formula; symmetry; system; theory; minimum Ar-Ni distance [Å]; minimum Ar-Si distance [Å]; d(Ar–V_Si) with the vacancy at the nearest ideal Si site [Å]
orthorhombic Ni2Si; #62; V_Si–Ar complex, Ar coordinated by 10 Ni and 2 Si; r²SCAN; 2.43; 3.10; 0.07